Calculations on dissociative electron capture by gaseous H2SO4 to give HOSO3⁻ and atomic hydrogen (parent molecule: sulfuric acid) with ωB97M-V//ωB97X-D3(BJ) (remark: not checked against measurements) yield a thermochemical reaction threshold ΔE(0 K) of -0.08 eV.

Calculations on the gas-phase dissociative electron attachment e⁻ + Cu(acac)(C2H4) → Cu(C2H4) + acac⁻ (acac: acetylacetonato) with B2GP-PLYP-D3(BJ)//ωB97X-D3(BJ) (remark: not checked against measurements) yield a thermochemical reaction threshold ΔE(0 K) of 2.21 eV.